Calculations on gaseous Co(allyl)(CO) (name: (allyl)(carbonyl)cobalt) with r2SCAN-D4//ωB97X-D3(BJ) (remark: not checked against measurements) yield a vertical IE of 7.15 eV, an adiabatic ionization energy of 7.02 eV, an E(neutral) − E(anion) with both at the neutral equilibrium geometry of 0.75 eV and an AEA of 1.25 eV.